ZnCdTe$_{2}$ (P-4m2)
functional: r2SCAN-L
conduction-band effective mass: 0.10 m₀

C4H5BrAtN3 (P-1)
functional: rVV10
remark: doubtful
conduction-band effective mass: 5.02 m₀

C$_{6}$H$_{3}$Cl$_{3}$ (C2/c), at 2 GPa
functional: rVV10
conduction-band effective mass: 2.47 m₀

HgPbZn$_{2}$S$_{3}$Se (Cm), lattice parameters set to CdHgZn$_{2}$S$_{3}$Se values
functional: r2SCAN+rVV10
conduction-band effective mass: 0.24 m₀

SrVI4 (P2/m)
functional: r2SCAN+D3(BJ)
remark: doubtful
conduction-band effective mass: 1.22 m₀

CaMgMo$_{2}$N$_{6}$ (P1), biaxially strained by +2% in the (010) plane
functional: r²SCAN
conduction-band effective mass: 0.84 m₀

S (Cmcm), at 6 GPa
functional: vdW-DF2
conduction-band effective mass: 0.48 m₀

Pb2ZnO2Cl2 (C2/m)
functional: r²SCAN
conduction-band effective mass: 0.45 m₀